Computed values

formula  space group  case  functional  remark  result
MoAs  P-6m2  -  HSE06 hybrid DFT  -  mean density of states in a window of roughly ±0.4 eV centred on EF 0.338 states/eV per atom; highest Gamma-point phonon wavenumber of the calculated cell 313.3 cm-1
Ti4SiC3  Pm-3m  -  r2SCAN meta-GGA  -  mean density of states in a window of roughly ±0.4 eV centred on EF 0.174 states/eV per atom; highest Gamma-point phonon wavenumber of the calculated cell 635.7 cm-1; mixing energy relative to TiC and TiSi in the Fm-3m structure 374.6 meV atom⁻¹
La6SbAs3Se2  C2  -  r²SCAN+SOC  -  mean density of states in a window of roughly ±0.4 eV centred on EF 0.352 states/eV per atom
WTiZrSnS8  P-1  -  r2SCAN meta-GGA  -  mean density of states in a window of roughly ±0.4 eV centred on EF 0.332 states/eV per atom; highest Gamma-point phonon wavenumber of the calculated cell 361.1 cm-1
Yb6NbO12  R-3  in the unit cell of Y6NbO12  r2SCAN meta-GGA  doubtful: two programs disagree under PBEsol  mean density of states in a window of roughly ±0.4 eV centred on EF 2.500 states/eV per atom
Mn2NiPt9  P-3m1  (0001) biaxial strain, ε = +0.8%  v2-sregTM  -  mean density of states in a window of roughly ±0.4 eV centred on EF 0.918 states/eV per atom; spin polarization around the Fermi energy -4.37 %; highest spin moment of any atom 3.756 μB
PbSi7C2Ge6  Imm2  uniaxial strain ε = +0.8% along [001]  r2SCAN meta-GGA  -  mean density of states in a window of roughly ±0.4 eV centred on EF 0.191 states/eV per atom; strain energy per atom 0.310 meV atom⁻¹; uniaxial stress (+ tensile, − compressive) 0.729 GPa
ordered Sc0.5In0.5Zr2N3  C2/m  -  DFT (PBEsol)  -  mean density of states in a window of roughly ±0.4 eV centred on EF 0.239 states/eV per atom; Hill-averaged shear modulus GH 140.9 GPa; Young's modulus E in the Hill approximation 353.0 GPa; highest Gamma-point phonon wavenumber of the calculated cell 568.3 cm-1; mixing energy relative to ScZr2N3 and InZr2N3 in the P-3m1 structure 24.10 meV atom⁻¹; Voigt-Reuss-Hill Poisson ratio ν_VRH 0.252
Ni3PdCd8  Pm-3m  in the unit cell of Ni3PdIn8  LDA (VWN)  doubtful  mean density of states in a window of roughly ±0.4 eV centred on EF 0.459 states/eV per atom
Mo2RuAl3  P63/mmc  in the unit cell of Nb2RuAl3  HSE06 hybrid DFT  -  mean density of states in a window of roughly ±0.4 eV centred on EF 0.453 states/eV per atom
Sr2CoIrIn4  Amm2  -  v2-sregTM  -  mean density of states in a window of roughly ±0.4 eV centred on EF 0.728 states/eV per atom
Mg2IrAl3  P63/mmc  -  r²SCAN+rVV10  -  mean density of states in a window of roughly ±0.4 eV centred on EF 0.373 states/eV per atom